Ti8Ga5C4 (P-6m2), (0001) surface by r2SCAN → surface energy γ 1.1 J/m²
Ni2Pt3Ag2 (No. 139) by r2SCAN → atomic volume 15 Å^3/atom